Within DFT-LDA, a freestanding sheet of Hf2TaSSe5 (Cm, #8) (1 layer thick) (remark: doubtful: it includes the strain energy of another functional's geometry) is found to have a ΔEf of -1.13 eV/atom.
Within DFT (PBEsol), Si substituting for Ge in copper germanium sulphide (Cu2GeS3) (Imm2, #44) (site fraction 1/5) is found to have a density of states within about 0.4 eV of the Fermi energy of 0.141 states/eV per atom.
Within r2SCAN meta-GGA, Sn substituting for Co in γ′-TiCo3 (site fraction 1/24) (remark: doubtful: the cells may differ in a second way, such as a distortion that only some of them made, so their differences needn't come from the stated change) is found to have a substitution energy of 0.53 eV.
A sheet of Ni2PTe2 (P63/mmc) (3 layers) was studied in r2SCAN+D3(BJ), where its work function φ equals 4.46 eV.
Within DFT-LDA, Na substituting for Rb in RbH2SeI (Pmma, #51) (site fraction 1/8) (remark: doubtful: it includes the strain energy of another functional's geometry) is found to have a substitution energy of 0.71 eV.
A (0 1 0)-oriented surface of LiMgInO3 (Imm2, #44) (10.7 Å thick film) was studied in HSEsol, where its calculated energy gap equals 3.73 eV.
Within N12-SX, Ba2NiN2 (I4/mmm, #139) is found to have a calculated energy gap of 1.48 eV.
Ti9VSi6 (P312, #149) was studied in r2SCAN+rVV10, where its density of states within about 0.4 eV of the Fermi energy equals 0.621 states/eV per atom.
The neutral Rh vacancy (site 1 of 2) in Rh2Pt (Pnma, #62) (calculated in a cell of 24 atoms) was studied in r2SCAN+SOC, where its density of states within about 0.4 eV of the Fermi energy equals 1.434 states/eV per atom.
The (10-10) surface of Ru5Co (R32) (6.6 Å film) was studied in r2SCAN meta-GGA, where its net magnetic moment μ equals 0.70 μ_B/atom.
BaPb2Sc4O9 (R-3m, #166) was studied in MACE-MPA-0+D3(BJ) (machine-learned potential), where its ΔEf equals -3.01 eV/atom.
Within MACE-MPA-0 (machine-learned potential), Hf6MnAs2 (P-62m, #189) is found to have a ΔEf of -0.63 eV/atom.
B2 TiRu was studied in GAM, where its density of states within about 0.4 eV of the Fermi energy equals 0.280 states/eV per atom.
Within HSE12s, NiAs-type scandium monotelluride is found to have a density of states within about 0.4 eV of the Fermi energy of 0.535 states/eV per atom.
A (0 1 0)-oriented surface of Sc5HfN6 (C2/m, #12) (4.7 Å thick film) was studied in DFT (PBEsol), where its density of states within about 0.2 eV of the Fermi energy equals 0.241 states/eV per atom.
Within PET-OMat-S (machine-learned potential), the neutral Cu vacancy in Ti5MoCu2 (I4/mmm, #139) (relative to the pure elements, supercell of 32 atoms) is found to have a defect formation energy of 1.46 eV.
Within DFT (PBEsol), Al substituting for Zn (next to 8 Sc and 6 Zn) in Sc5FeZn4 (P4/mmm, #123) (site fraction 1/16) is found to have a density of states within about 0.4 eV of the Fermi energy of 0.812 states/eV per atom.
A freestanding sheet of tungstenite (tungsten(IV) sulfide) (P63/mmc, #194) (3-layer-thick film) was studied in r2SCAN+D3(BJ), where its nearest-neighbor distance averaged over all atoms equals 2.406 angstrom, its thickness d from the bottommost to the topmost atom equals 15.56 angstrom and its average interlayer spacing equals 6.220 angstrom.
Within DFT (PBEsol), Ni substituting for Ag in AgTaCl6 (R-3, #148) (site fraction 1/4) is found to have a substitution energy of 0.68 eV.
Within HSE06 hybrid DFT, neutral interstitial O in PtNi6Sn (P-6m2, #187) (relative to the pure elements, supercell of 24 atoms) (remark: doubtful: it includes the strain energy of another functional's geometry) is found to have a defect formation energy of 1.24 eV.
Within DFT (PBEsol), Ca10N4Se3S (P1, #1) (remark: doubtful) is found to have a hole effective mass (harmonic mean over directions) of 0.595 m_0.
MgZnVO4 (Imma, #74) was studied in BEEF-vdW (remark: doubtful: it includes the strain energy of another functional's geometry), where its ΔEf equals -2.20 eV/atom.
MnAuGa2 (Pmma, #51) was studied in HSE06 hybrid DFT, where its net magnetic moment μ equals 0.85 μ_B/atom.
A neutral Sb vacancy (site 4 of 4) in In5Ga3As4Sb4 (P1) (32-atom cell, from the pure elements) was studied in LAK (remark: doubtful: it includes the strain energy of another functional's geometry), where its defect formation energy equals 1.73 eV.